L12 Pt3Al, under biaxial strain of -3.6% in the (001) plane, other dimensions fixed; HSE06; computed band gap: 0.00 eV
TaMnIrAl (F-43m, #216); LDA (VWN); computed band gap: 0.00 eV
Li2MgTiSe4 (P2/m, #10), cell parameters taken from Li2MgZrSe4; r2SCAN+rVV10; computed band gap: 0.38 eV
Li3Lu2ScTe6 (P-31m, #162); LDA (VWN); computed band gap: 0.70 eV